{"formula": "clean ruthenium (0001) surface", "case": "reaction Hf(NMe2)4 → C8H23HfN4* + H* (by C-H scission; Hf(NMe2)4 = tetrakis(dimethylamido)hafnium) at a full inhibitor layer of (dimethylamino)dimethyl(octyl)silane (bound by SiMe2(nOct)(NMe2) → SiC12H28N* + ½ H2; 1.9 per nm²), 1.57 nm² supercell", "xc": "r2SCAN+rVV10", "remark": "may include the layer's own decomposition", "qB(reacting Ru, TS) from Bader charge analysis [e]": 0.06}